First-principles data

hydrogen atom bound to the bare platinum(111) surface, surface coverage 0.94 /nm² | vdW-DF2 | closest bonding distance of adsorbate H to surface Pt: 1.90 Å
F occupying the oxygen site in underdense a-InGaZnO4 (ρ = 5.24 g cm⁻³) | HISS (remark: a learned potential made the glass; not checked against measurements) | standard deviation over sites of the reaction energy for filling the O vacancy from ½F2 (charge 0 when empty, +1 when filled, Fermi level at the CBM): 0.48 eV | standard deviation over sites of the reaction energy for filling the O vacancy from ½F2 (charge +2 when empty, +1 when filled, Fermi level at the CBM): 0.57 eV
an isolated pair of neutral Ni and I atoms, lowest electronic state found, positive if the I end is positive | scalar-relativistic r²SCAN | electric dipole moment at an internuclear distance of 0.7 Å: -1.76 D | electric dipole moment at an internuclear distance of 0.8 Å: -0.34 D | electric dipole moment at an internuclear distance of 0.9 Å: 0.47 D | electric dipole moment at an internuclear distance of 1 Å: 0.68 D | electric dipole moment at an internuclear distance of 1.1 Å: 0.26 D | electric dipole moment at an internuclear distance of 1.2 Å: -0.44 D
atomic H adsorbed on Al/Co-terminated CoAl(110) | optB88-vdW//rev-vdW-DF2 (remark: the same calculation in rev-vdW-DF2 missed its lab check) | H2(g)-referenced formation energy: -0.68 eV
Co [Fm-3m, #225], interstitial O-O pair, 108-atom host supercell | PBEsol on rescaled r²SCAN geometries (remark: not checked against measurements; only an order of magnitude, with no vibrational entropy) | log₁₀ K_pair at 100 °C (dilute-limit equilibrium ratio of pair concentration to the product of isolated-solute concentrations, all per host atom): 3.0 | log₁₀ K_pair at 400 °C (dilute-limit equilibrium ratio of pair concentration to the product of isolated-solute concentrations, all per host atom): 2.0
polar Pca2₁ phase of HfO2 with 6.25 cat.% Ba and compensating vacancies on 3.12% of O sites, (001)-oriented film, ε = 0% (biaxial), one Hf30Ba2O62 special quasirandom structure, monodomain, x1 along the long cell axis, x3 along P referenced to fluorite | r²SCAN+rVV10 (remark: not checked against measurements) | effective d33 of a film clamped by its substrate, along the film normal: -4.28 pm/V
polar Pca2₁ phase of Hf0.5Zr0.5O2 with 12.5 cat.% Ga and compensating vacancies on 3.12% of O sites, (001)-oriented film, ε = +2% (biaxial), one Hf14Zr14Ga4O62 special quasirandom structure, monodomain, x1 along the long cell axis, x3 along P referenced to fluorite | DFT (LDA) (remark: not checked against measurements; the polar phase is strongly distorted) | piezoelectric modulus e33: -1.73 C m⁻² | piezoelectric modulus e31: -1.59 C m⁻² | piezoelectric modulus e32: -1.56 C m⁻² | piezoelectric modulus e15: -0.18 C m⁻² | piezoelectric modulus e24: 0.51 C m⁻²
gas-phase abstraction reaction of AlH(CH3)2 with OH to give AlH(CH2)(CH3) and H2O | PW6B95-D3(BJ)//ωB97X-D3(BJ) (remark: the same calculation in ωB97M-V missed its lab check on activation energies; the saddle lies below the separated products) | activation enthalpy at 298 K relative to the separated reactants on the doublet surface: -104.6 kJ mol⁻¹
amorphous indium zinc oxide with an atomic In:Zn ratio of 2:1, metal atom (of those within 4 Å) whose 1s level changes most at interstitial H (charge +1) | r²SCAN ΔSCF (remark: not checked against measurements; a learned potential made the glass; some sites include a lasting rearrangement of the glass) | 1σ of the In 3d CLS (N = 4 sites with In as that atom): 0.17 eV | 1σ of the Zn 2p CLS (N = 4 sites with Zn as that atom): 0.21 eV
tetragonal (P42/nmc) ZrO2 with La on 12.5% of the cation sites and compensating vacancies on 3.12% of the O sites, with the dopants filling adjacent cation planes in turn, normal to the polar phase's a axis, Zr28La4O62 cell at its equilibrium lattice parameters | r²SCAN+rVV10 (remark: not checked against measurements; the tetragonal cell is distorted, and is tetragonal only on average; the cell is held, and may deform if free) | mean electronic dielectric constant: 4.97
amorphous Al2O3 between Mo(110) electrodes with 6.2 more O per nm², Nb on Al's site (2.1 Å into the amorphous Al2O3 from the electrode's outer plane; nearest its centre are Nb at 0.0 Å, O at 2.0 Å and O at 2.0 Å) in a stack | PBEsol on r²SCAN geometries (remark: atoms' shifts narrowly missed their lab check; one small model of the interface; the stack has a lower, rebuilt form) | defect-induced ΔEB(O 1s) (initial state, one atom 2.0 Å from the defect center, lower of 2 distinct values there): 0.29 eV | initial-state ΔBE(O 1s) due to the defect (single atom, higher ΔBE of 2 site types 2.0 Å from defect center): 0.50 eV | initial-state O 1s BE shift due to the defect for the atom with the 3rd highest of 3 distinct values 2.1 Å from its center: -0.03 eV | initial-state ΔBE(O 1s) due to the defect (single atom, 2nd highest ΔBE of 3 site types 2.1 Å from defect center): 0.18 eV | defect-induced O 1s core-level binding energy shift (initial-state approximation, single atom at 2.1 Å from the defect centre, highest-valued of 3 groups there): 0.31 eV | defect-induced initial-state Mo 3d core-level shift for one atom 2.7 Å from the defect center: -0.17 eV
gas-phase Ga(NCO)⁺ production via e⁻ + Ga(NCO)2 → Ga(NCO)⁺ + NCO + 2e⁻ | CCSD(T)//ωB97X-D3(BJ) (remark: not checked against measurements) | Eth (thermochemical, 0 K): 11.92 eV
monoclinic HfO2, Se_O, charge 0, on the O site with 3 Hf at 2.04 to 2.14 Å, atom: O with 4 Hf at 2.06 to 2.26 Å, 4.3 Å from the defect | HSE06 ΔSCF on r²SCAN geometries (remark: such values missed their lab check) | O 1s XPS chemical shift vs. the equivalent site in the defect-free crystal: 0.35 eV | O 1s binding energy minus its site-averaged value in the defect-free lattice: 0.61 eV
CH3CH2CHC* → CH2CH2CHC* + H* on Rh(211) | RPBE//rev-vdW-DF2 (remark: not checked against measurements) | ΔE_rxn (species adsorbed separately): 0.16 eV
reaction In(SH)2(g) + e⁻ → In(SH)(g) + SH⁺(g) + 2e⁻ | CCSD(T)//ωB97X-D3(BJ) (remark: not checked against measurements) | Eth (thermochemical, 0 K): 11.67 eV
amorphous indium zinc oxide with an atomic In:Zn ratio of 1:1, O atom (bonded to 3 In and 1 Zn; 3.06 Å from the defect) at an O vacancy (charge 0; the missing O was bonded to 2 In and 1 Zn; nearest metals In at 1.7 Å, Zn at 2.0 Å, In at 2.2 Å, In at 3.1 Å and Zn at 3.8 Å) | LAK on r²SCAN geometries (remark: such values missed their lab check; a learned potential made the glass) | ¹⁷O quadrupolar coupling constant C_Q: 1.75 MHz
fcc Ir Σ3(111)[1-10] symmetrical tilt grain boundary with O solute, areal solute density 1/0.77 nm⁻² | DFT (r2SCAN) (remark: only its sign was checked against measurements) | change in Griffith work of interfacial separation per solute atom (Rice-Wang, negative if embrittling), solute at the energetically preferred site on either fracture surface: -3.55 eV | change in work of separation per unit area (solute at its most stable site on either fracture surface): -0.74 J/m2
gas-phase reaction Zn(nBu)Cl → ZnHCl + C4H8, C4H8: 1-butene | r²SCAN-D4//PBE0-D3(BJ) (remark: not checked against measurements) | ΔrH(298 K): 104.0 kJ mol⁻¹
polar orthorhombic (Pca21) ZrO2 with Ca on 3.12% of the cation sites, compensating vacancies on 1.56% of the O sites and uncompensated vacancies on 1.56% of the O sites, stress-free, one quasi-random Zr31CaO62 cell, single domain, axis 1 the long one and 3 along the polarization as counted from fluorite | hybrid DFT (HSE06) (remark: not checked against measurements) | piezoelectric modulus e33: -1.25 C m⁻² | piezoelectric modulus e31: -1.41 C m⁻² | piezoelectric modulus e32: -1.55 C m⁻² | piezoelectric modulus e15: -0.21 C m⁻² | piezoelectric modulus e24: 0.65 C m⁻²
HCOO* → HCO* + O* on Mo(110) | r²SCAN+rVV10//rev-vdW-DF2 (remark: not checked against measurements) | ΔE_rxn (species adsorbed separately): -1.56 eV
ZrF3-NHZr(OH)3 + H2O reaction (aq, Zr–N cleavage, cluster model of oxidized Zr nitride surface), 3 extra explicit H2O, pure water, hydrolysis reaction | ωB97M-V/C-PCM//B3LYP-D4 (remark: this method missed its lab check; includes the metal's uptake of water; the metal may hold too few waters; forms with a further bridge, which can be much lower, were left out) | Gibbs energy change ΔG for forming the prereaction complex from the separated reactants at 25 °C: -222.4 kJ mol⁻¹ | ΔG‡ (Zr–N cleavage, 25 °C, vs. separated reactants): -121.5 kJ mol⁻¹ | product-complex free energy at 25 °C, referenced to the free reactants: -249.3 kJ mol⁻¹
reaction SiO2(g) + e⁻ → SiO⁺(g) + O(g) + 2e⁻ | B2GP-PLYP-D3(BJ)//ωB97X-D3(BJ) (remark: not checked against measurements) | Eth (thermochemical, 0 K): 15.98 eV
the gas-phase abstraction BCl3 + SiH3 → BCl2 + SiH3Cl | transition-state theory with Eckart tunneling on PW6B95-D3(BJ)//ωB97X-D3(BJ) | log10 of the high-pressure-limit rate constant (cm³ molecule⁻¹ s⁻¹) at 100 °C: -19.0 | log10 of the high-pressure-limit rate constant (cm³ molecule⁻¹ s⁻¹) at 200 °C: -17.7 | log10 of the high-pressure-limit rate constant (cm³ molecule⁻¹ s⁻¹) at 300 °C: -16.9 | log10 of the high-pressure-limit rate constant (cm³ molecule⁻¹ s⁻¹) at 400 °C: -16.3
pristine Cu(111) after an uptake of 6.1 Cl atoms nm⁻², recoil ejection of Cl from the surface, 0.66 nm² slab at 0 K, outermost Cl with 3 bonds to substrate Cu, launched at 3.812 eV along the outward normal, single run | r²SCAN molecular dynamics | instantaneous restoring force experienced by Cl at time 13.27 fs: 1.83 eV/Å | instantaneous restoring force experienced by Cl at time 24.9 fs: 1.78 eV/Å | instantaneous restoring force experienced by Cl at time 41.75 fs: 1.33 eV/Å | instantaneous restoring force experienced by Cl at time 63.04 fs: 0.76 eV/Å | instantaneous restoring force experienced by Cl at time 84.55 fs: 0.54 eV/Å
gaseous CHF2OCH3, name: difluoromethyl methyl ether | ωB97M-V//ωB97X-D3(BJ) (remark: the ion is at best metastable) | weight of O-centered 2p orbitals in the fragmented anion's excess-electron orbital: 71 % | weight of H-centered 1s orbitals in the fragmented anion's excess-electron orbital: 12 % | weight of F-centered 2p orbitals in the fragmented anion's excess-electron orbital: 9 % | weight of C-centered 2p orbitals in the fragmented anion's excess-electron orbital: 6 % | RMS orbital radius r_rms of the additional electron in the fragmented negative ion: 1.5 Å
amorphous phase of In-Ga-Zn-O with 1:1:2 cation stoichiometry, Ga atom (bonded to 4 O; 3.76 Å from the defect) at an O vacancy (charge 0; the missing O was bonded to 1 In, 1 Ga and 2 Zn; nearest metals Zn at 1.8 Å, Ga at 2.1 Å, In at 2.5 Å, Zn at 2.6 Å and Zn at 2.9 Å) | DFT (r2SCAN) (remark: not checked against measurements; a learned potential made the glass; with the core hole its sign may differ) | initial-state gallium 1s core-electron binding energy minus its mean value in the film without defects: -0.01 eV | initial-state ΔBE(Ga 1s) vs. the same atom without the defect: 0.07 eV
OH-terminated amorphous SiO2 (4.1 OH nm⁻²), reaction O-H* + HfCl4 → O-HfCl3* + HCl at a full inhibitor layer of trimethoxy(phenyl)silane (bound by SiPh(OMe)3 + H* → SiC8H11O2* + CH4O; 2.1 per nm²), cell footprint 1.45 nm², gas pressure set to 10 Pa | transition-state theory on optB88-vdW//r²SCAN+rVV10 (remark: not checked against measurements; one patch of a glass that a learned potential made; the slab has a lower form; with estimated vibrations) | log₁₀ of the net reaction rate per surface site (s⁻¹) at 150 °C, side reactions ignored: 4.1 | log₁₀ of the net reaction rate per surface site (s⁻¹) at 250 °C, side reactions ignored: 4.1 | log₁₀ of the net reaction rate per surface site (s⁻¹) at 350 °C, side reactions ignored: 3.9
dissociation step CHCCHCHC(a) → CCHCHC(a) + CH(a) on the Si-terminated C49-TiSi2(021) slab (bulk cell with a < c < b) | r²SCAN+rVV10//rev-vdW-DF2 (remark: the same calculation in rev-vdW-DF2 missed its lab check; the barrier may be too low, as DFT didn't follow the whole path) | intrinsic activation energy of the surface step, from the adsorbed reactant: 1.62 eV
one Ir atom on free-standing monolayer 1T-ZrS2 with two S vacancies, one in each face and as close as they can be | RPBE on r²SCAN+rVV10 geometries (remark: not checked against measurements; the empty opening is metastable; leaving the opening costs more) | through-sheet diffusion barrier from where the atom lands: 1.68 eV
gaseous SnH2(OH), name: dihydrido(hydroxo)tin | binary-encounter-Bethe (BEB) theory on Hartree-Fock orbitals with an ωB97M-V threshold (remark: not checked against measurements) | total electron-impact ionization cross section at 70 eV: 6.44 Å² | total electron-impact ionization cross section at 100 eV: 6.15 Å² | total electron-impact ionization cross section at 200 eV: 4.77 Å² | total electron-impact ionization cross section at 500 eV: 2.76 Å² | total electron-impact ionization cross section at 1000 eV: 1.66 Å²
ZrO2 in the tetragonal P42/nmc phase, coherent with the (111) plane of the polar phase at +2% biaxial strain, in its own most stable orientation | DFT-PBEsol (remark: not checked against measurements) | pseudocubic short-axis length: 5.103 Å | intermediate edge length of the pseudocubic cell: 5.103 Å | long-axis lattice parameter of the pseudocubic cell: 5.227 Å
gaseous CFCl2, name: dichlorofluoromethyl radical | binary-encounter-Bethe (BEB) theory on Hartree-Fock orbitals with an ωB97M-V threshold (remark: not checked against measurements) | total electron-impact ionization cross section at 70 eV: 8.19 Å² | total electron-impact ionization cross section at 100 eV: 8.17 Å² | total electron-impact ionization cross section at 200 eV: 6.70 Å² | total electron-impact ionization cross section at 500 eV: 4.04 Å² | total electron-impact ionization cross section at 1000 eV: 2.47 Å²